Computed values

Q: What does r2SCAN meta-GGA give for the Cd<sub>Te</sub> defect in CdTe (charge state +2)?
A: The QTAIM charge of a single Cd atom 0.0 Å away from the defect centre is 0.11 e, the ⟨q<sub>Bader</sub>⟩ over 3 Cd atoms at 3.3 Å from the defect centre is 0.52 e, the QTAIM charge of a single Cd atom 3.4 Å away from the defect centre is 0.53 e, the ⟨q<sub>Bader</sub>⟩ over 3 Te atoms at 4.6 Å from the defect centre is -0.58 e and the ⟨q<sub>Bader</sub>⟩ over 8 Te atoms at 4.7 Å from the defect centre is -0.58 e.

Task: estimate the r2SCAN meta-GGA result for Cd migration by the vacancy mechanism in MoP [P-6m2] (on P's site, paired with a vacancy of P).
Answer: Bader charge of Cd in the lowest-energy configuration -0.13 e, m_Cd, lowest-energy state 0 Bohr magnetons, relaxation volume Ω<sub>rel</sub> of the lowest-energy state 2.9 Å^3, shortest Cd-Mo distance in the lowest-energy state 2.62 Å and shortest Cd-P distance in the lowest-energy state 3.11 Å

Task: estimate the r2SCAN meta-GGA result for vacancy-mediated migration of Cd in NbC [Fm-3m, no. 225] (substitutional on the C site, paired with V_C).
Answer: Q<sub>B</sub>(Cd, TS) from Bader charge analysis -0.28 e, magnetic moment of Cd at the transition state 0 Bohr magnetons, saddle-point relaxation volume 20.6 Å^3, nearest cadmium-carbon distance at the transition state 2.15 Å and nearest cadmium-niobium distance at the transition state 2.50 Å

Task: estimate the r2SCAN meta-GGA result for the (Cd<sub>Ga</sub> + Sc<sub>Ga</sub>) complex in GaN (charge -1, atom: Cd with 4 N at 2.18 Å, part of the defect).
Answer: QTAIM atomic charge of Cd in the ground state 0.97 e

Q: What does r2SCAN meta-GGA give for the Cd<sub>Ti</sub> defect in Ti<sub>2</sub>AlC [P6<sub>3</sub>/mmc, no. 194]?
A: The partial charge on cadmium from Bader analysis is -0.06 e, the Cd site moment, m(Cd) is 0 Bohr magnetons, the relaxation volume is 4.8 Å^3, the minimum Cd-C distance is 2.44 Å, the minimum Cd-Al distance is 2.79 Å and the minimum Cd-Ti distance is 3.08 Å.

Task: estimate the r2SCAN+rVV10 result for 1H-WSe<sub>2</sub> monolayer, free-standing, with two side-by-side Se vacancies in the upper Se plane and one Cd atom (adsorption minimum, atom coming from beneath the sheet).
Answer: atoms-in-molecules (AIM) charge on Cd 0.07 e, μ_Cd (Hirshfeld) 0.00 Bohr magnetons, total magnetic moment 0.0 Bohr magnetons and shortest Cd-Se distance 3.50 Å

Task: estimate the r2SCAN meta-GGA result for the Cd<sub>Os</sub> defect in Os [P6<sub>3</sub>/mmc, no. 194].
Answer: partial charge on cadmium from Bader analysis 0.40 e, Cd site moment, m(Cd) 0 Bohr magnetons, relaxation volume 4.2 Å^3 and minimum Cd-Os distance 2.74 Å

Q: What does r2SCAN meta-GGA give for the Cd<sub>C</sub> defect in MoC [P-6m2, no. 187]?
A: The partial charge on cadmium from Bader analysis is -0.12 e, the Cd site moment, m(Cd) is 0.09 Bohr magnetons, the relaxation volume is 17.0 Å^3, the minimum Cd-Mo distance is 2.41 Å and the minimum Cd-C distance is 2.80 Å.